Calculated properties

We ran r2SCAN on Ba2MgS3 (space group P-3m1) and found that its calculated density is 4.004 g/cm^3, its mean nearest-neighbor separation is 2.964 Å, its length of lattice vector a is 4.245 Å, its c-axis length is 10.50 Å and its average distance from the Mg site to its 6 nearest neighbors is 2.793 Å.

We ran r2SCAN on ordered Mg0.4Hg0.4Zn0.2Te (space group R3m) and found that its calculated density is 7.139 g/cm^3, its mean nearest-neighbor separation is 2.962 Å, its length of lattice vector a is 4.222 Å, its c-axis length is 52.13 Å and its average distance from the Hg site to its 6 nearest neighbors is 3.065 Å.